Calculated properties

Rh (metallic rhodium) [Fm$\bar{3}$m], A-step kink (close-packed edge, square microfacet) on (111) terraces, unreconstructed, from the vicinal (659) surface with kinks 9.3 Å apart and terraces 8.8 Å wide / RPBE on rescaled PBEsol geometries (remark: the same calculation in r2SCAN+rVV10 missed its lab check; not converged with the slab's thickness or the k-mesh) / energy cost of forming a single kink 172 meV / inverse linear density of thermal kinks estimated at 25 °C with no kink–kink interaction 110 nm / inverse linear density of thermal kinks estimated at 200 °C with no kink–kink interaction 9.2 nm / inverse linear density of thermal kinks estimated at 400 °C with no kink–kink interaction 2.8 nm